## C (Fd-3m, No. 227), substitutional tungsten atom, charge +1, spin 1/2, about D2d symmetry, nucleus: C with 4 C at 1.52 to 1.55 Å, 3.94 Å from the atom with the most spin, mean of 8 alike
DFT-HSE06 results
isotropic ¹³C hyperfine coupling constant: 2.12 MHz
dipolar part of the ¹³C hyperfine interaction, (A∥ − A_iso)/2: 0.55 MHz
local spin population from Voronoi analysis: 0.003 electrons
l = 1 component of the spin population in the atom's PAW sphere: 0.001 electrons

## reaction Ir(cod)(Cp)* → Ir(cyclo[CCHCHCHCH])(cod)* + H* on Ir(211) precovered with 7.7 O per nm², 1.82 nm² cell, cod: 1,5-cyclooctadiene
harmonic transition-state theory on optB88-vdW//rev-vdW-DF2 results
remark: the same calculation in rev-vdW-DF2 missed its lab check on clean surfaces' barriers; the barrier may be too low, as DFT didn't follow the whole path; may be too fast, as any rise to the separated fragments isn't counted
log10 of the forward rate coefficient in s⁻¹ at 200 °C: 6.5
log10 of the forward rate coefficient in s⁻¹ at 300 °C: 7.6
log10 of the forward rate coefficient in s⁻¹ at 400 °C: 8.3